DFT results

Compound; Space group; Theory; Remark; ΔE_f [eV per atom]
monoclinic Ti8Co4SnSb3; Cm, #8; PET-OMat-S (machine-learned potential); -; -0.37
cubic CsCrO2; Fd-3m, #227; DFT-LDA; doubtful: it includes the strain energy of another functional's geometry; -1.79
cubic Hf4NiPd7Zn4; P-43m, #215; r²SCAN; -; -0.63
rhombohedral Zn3Al2S5Se; R3, #146; HSE; -; -1.03
orthorhombic Fe2Co3PdNi2; Cmmm, #65; GGA-PBEsol; -; 0.00
FeCu3; Cmcm; PET-OMat-S (machine-learned potential); doubtful; 0.18
orthorhombic Hg3GeS2Se2; Cmmm, #65; r²SCAN; -; -0.10
monoclinic ordered Cs2Mg0.5Cd0.5Si; C2/m, #12; r²SCAN+rVV10; doubtful: it includes the strain energy of another functional's geometry; -0.06